Compound & Space group & Method & Formation energy [eV per atom] & observed \\
\hline
Pd5Se (palladium selenide) & Cmmm & DFT-r2SCAN & -0.05 & - \\
intermetallic ZrV4W & F-43m & DFT-r2SCAN & 0.02 & - \\
Ga2GeTe4 & I-42m & r²SCAN+rVV10 & -0.16 & - \\
intermetallic Ni5Pd4 & I4/mmm & DFT-r2SCAN & 0.02 & - \\
La2SbN & Pnma & r²SCAN+rVV10 & -1.55 & - \\
intermetallic TiZn13 & C2/m & DFT-r2SCAN & -0.01 & - \\
RbDyCdBr6 (rubidium dysprosium cadmium bromide) & P-31c & r²SCAN+rVV10 & -1.74 & - \\
Na3MnZr2Se6 & C2/m & DFT-r2SCAN & -1.43 & - \\
Cs2GaTiBr6 & Immm & r²SCAN+U+rVV10 & -1.55 & - \\
ordered MnSb0.5As0.5 & P-6m2 & DFT-r2SCAN & -0.30 & - \\
intermetallic Cr2FeIr6 & Fmmm & DFT-r2SCAN & -0.16 & - \\
YIr2O6 (yttrium iridium oxide) & P-31m & DFT-r2SCAN & -1.66 & - \\
GaICl6 & P2_1 & r²SCAN+rVV10 & -0.88 & - \\
intermetallic Ti4MoFe3 & P4/mmm & DFT-r2SCAN & -0.15 & - \\
Ni2InGa & P63/mmc & DFT-r2SCAN & -0.29 & - \\
silver gallium ditelluride & P2_1/c & r²SCAN+rVV10 & -0.26 & AgGaTe2 (I-42d): formation enthalpy = -119.6 kJ/mol, or -0.3099 eV/atom (298 K, EMF) \\